Simulation summary

rSCAN run on Mg2RuGa in P63/mmc, no. 194 (remark: doubtful: it includes the strain energy of another functional's geometry) finished: formation energy from the elements = -0.2 eV per atom
HSE run on KCd2InTe2Se2 in Fmm2, no. 42 finished: highest Γ-point phonon frequency of the simulation cell = 214.0 cm^-1